DFT results

Formula & System & Theory & Remark & Solute segregation energy to the energetically preferred site from a substitutional site in bulk MoSi₂ (negative if bound) [eV] \\
\hline
tantalum on Si sites in the tetragonal MoSi₂(110) / Ti-terminated TiN(111) coincidence interface & areal solute density 1/0.71 nm⁻², commensurate 4:9 surface cells, θ = 0.1°, ε(TiN) = 0.9%, 0.6% & r²SCAN & not checked against measurements; an idealized interface, with no sites tried inside the TiN & -1.12 \\